DFT results

[r²SCAN+rVV10] ScGaTe3 (No. 36): atomic volume = 31.1 Å^3/atom
[SCAN] SrPb3O4 (No. 107) (remark: doubtful: it includes the strain energy of another functional's geometry): formation energy from the elements = -1.58 eV per atom
[r²SCAN] Na2SiSeO6 (No. 146), (11-20) biaxial strain, ε = +0.75%: atomic volume = 10.6 Å^3/atom
[EV93] ZnV2O6 (No. 5): average high-frequency dielectric constant = 4.407, mean long-wavelength refractive index = 2.099
[WC] Ti3Mo3IrCu (R3): DOS within ~0.2 eV of EF = 0.787 states/eV per atom
[LDA] CsMgSb (P4/nmm): hole effective mass (harmonic mean over directions) = 0.476 m₀, GH = 14.14 GPa, VRH Young's modulus = 35.61 GPa, second-order elastic constant C11 = 54.29 GPa, second-order elastic constant C12 = 8.53 GPa
[GGA-PBEsol] AuAg2Zn (I4/mmm): electron-phonon resistivity at 300 K = 5.1 μΩ cm
[r²SCAN] Mg2YBiO6 (No. 146): min. optical phonon freq. at Γ (imag. as negative) = 165.9 cm⁻¹
[GGA-PBEsol] Rb2NaAuO (No. 123): second-order elastic constant C33 = 54.26 GPa, second-order elastic constant C44 = 11.26 GPa, Hill-averaged Poisson ratio = 0.255, longitudinal acoustic velocity (polycrystalline average) = 2.825 km s⁻¹, aggregate shear-wave velocity VS = 1.620 km s⁻¹, Debye temperature derived from elastic moduli = 176.5 K
[HSE] Mg2LaZn2 (No. 139), (110) biaxial strain, ε = -1% (remark: without LO-TO splitting): highest Γ-point phonon frequency = 267 cm⁻¹
[GGA-PBEsol] NiZnAl (No. 131): DOS within ~0.2 eV of EF = 0.371 states/eV per atom, GH = 62.42 GPa, VRH Young's modulus = 159.7 GPa, second-order elastic constant C11 = 235.6 GPa, second-order elastic constant C12 = 30.16 GPa, second-order elastic constant C13 = 72.62 GPa
[EAM (force field)] Ta2W5 (No. 166) (remark: without LO-TO splitting): highest Γ-point phonon frequency = 193 cm⁻¹
[GGA-PBEsol] Mn3FeNi2 (P4/mmm), +1.5% biaxial strain in the (110) plane: atomic volume = 11.6 Å^3/atom
[HSE] Ba3MgN2O (No. 123): theoretical minimum direct band gap = 0.919 eV, hole effective mass (harmonic mean over directions) = 0.669 m₀, GH = 25.10 GPa, VRH Young's modulus = 65.97 GPa, second-order elastic constant C11 = 93.18 GPa, second-order elastic constant C12 = 26.56 GPa
[HSE] RuPt (No. 221): atomic volume = 14.5 Å^3/atom
[N12] In3BN3P (No. 156), (11-20) biaxial strain, ε = -2%: atomic volume = 14.2 Å^3/atom